monoclinic ZnAs4 (P21/c, #14) / MACE-MPA-0 (machine-learned potential) / energy of formation -0.02 eV per atom
monoclinic Ta2WTe4S2 (Cm, #8) / r2SCAN+D3(BJ) / energy of formation -0.55 eV per atom
MnCo3Ni6 (P21/m) / PBEsol / energy of formation 0.00 eV per atom
monoclinic RbKOsO2F4 (Cm, #8) / SevenNet-0 (machine-learned potential) / energy of formation -2.05 eV per atom
monoclinic Mg2Hg2STe3 (Pm, #6) / PBEsol / energy of formation -0.51 eV per atom
monoclinic Y6Cu6In2Ge (C2/m, #12) / PBEsol / energy of formation -0.43 eV per atom
monoclinic TiMo8 (C2/m, #12) / PBEsol / energy of formation -0.09 eV per atom
monoclinic Fr2Na3Br5 (C2/m, #12) / PET-MAD-S 1.6 (machine-learned potential) / energy of formation -1.91 eV per atom
tetragonal Ba2CuN2 (I4/mmm, #139) / r2SCAN / energy of formation -0.46 eV per atom
tetragonal Zr4Cu3 (I4/mmm, #139) / vdW-DF3-opt1 (remark: doubtful: it includes the strain energy of another functional's geometry) / energy of formation -0.14 eV per atom
monoclinic PdAu3Sn6 (P21/c, #14) / HSE06 (remark: doubtful: it includes the strain energy of another functional's geometry) / energy of formation -0.17 eV per atom
monoclinic CuAu2Te4 (C2/m, #12) / LDA (remark: doubtful: it includes the strain energy of another functional's geometry) / energy of formation -0.04 eV per atom